Computed values

Calculations on magnesium zinc gallium oxide (MgZnGa4O8) (No. 38) with DFT (PBEsol) yield an atomic volume of 9.5 Å3/atom. Calculations on Mg3 N2 O1 Zn1 (No. 123) with CHGNet 0.3.0 (machine-learned potential) yield a bulk modulus of 97 GPa. With mBEEF, we obtain for intermetallic FeCo2Ni2 (No. 160) a total magnetic moment per atom of 1.55 μB per atom. With DFT (PBEsol), we obtain for Ba2 Br1 K1 O6 (No. 148) (on the lattice of KBa2O6I) a median energy of optical excitations of 8.175 eV. With LAK, we obtain for As4 S1 Sc6 Se1 (No. 5) a DOS within ~0.4 eV of E_F of 0.322 states/eV per atom. Calculations on vanadium cobalt silicide (VCoSi) (No. 189) with DFT (PBEsol) yield a DOS within ~0.2 eV of E_F of 1.115 states/eV per atom, a largest atomic spin magnetic moment of 0.001 μ_B and a DOS spin polarization near E_F of -4.56 %. Calculations on an atomically thin sheet of Bi2 Ge2 Se5 with DFT (PBEsol) yield an electron affinity of 4.88 eV. With DFT (PBEsol), we obtain for As1 Sb1 Se1 Te2 (No. 5) (at 4 GPa) a lattice parameter along the a axis of 9.909 Å, a b of 7.411 Å, a lattice constant c of 7.142 Å, a crystallographic density D_x of 7.047 g/cm3, an avg. NN distance r_NN of 2.638 Å and a shortest Se–neighbor distance in the first coordination shell of 2.460 Å. Calculations on Ag2 Mn1 Sb2 Se6 (No. 12) (on the lattice of Ag2Sb2MnS6) with LDA+SOC yield a total magnetic moment per atom of 0.33 μB per atom. Calculations on barium lead zirconium oxide (BaPb5ZrO8) (No. 71) with DFT (PBEsol) yield a formation energy of -1.72 eV/atom. Calculations on Ge2 Sb1 Sc1 Te5 (No. 156) with rev-vdW-DF2 yield a formation energy of -0.41 eV/atom. With rVV10, we obtain for C10H6P4O4 (Fmmm) (remark: without LO-TO splitting) a highest-frequency Γ mode without LO–TO splitting of 3294 1/cm. With DFT (PBEsol), we obtain for lead tin selenide (Pb5SnSe6) (No. 164) (+1% uniaxial strain along [0001]) an E(ε) − E(0) of 0.426 meV per atom and a stress along the uniaxial loading direction (positive for tension) of 0.505 GPa. With MS2, we obtain for intermetallic MnPt2Sn (No. 225) a total magnetic moment per atom of 1.07 μB per atom. Calculations on copper(II) chromate (No. 63) with PBEsol+DMFT yield a largest screened d-shell local moment in the paramagnetic phase of 0.880 μ_B and a largest instantaneous d-electron local moment of 1.674 μ_B. With mBEEF, we obtain for iron palladium antimonide (FePd5Sb) (No. 123) (remark: doubtful: it includes the strain energy of another functional's geometry) a formation energy of -0.39 eV/atom.